DFT results

DFT (r2SCAN) predicts that Ti2Cd (space group I4/mmm) (+1.6% biaxial strain in the (001) plane) has a density of states within about 0.2 eV of the Fermi level of 0.586 states/eV per atom, a mean Fermi velocity of 2.751 10⁵ m/s, a Drude plasma energy (mean over directions) of 2.917 eV, a Drude plasma energy (in the basal plane) of 2.932 eV, a Drude plasma energy (along c) of 2.886 eV and a resistivity times mean free path, ρλ (mean over directions) of 20.86 10⁻¹⁶ Ω m².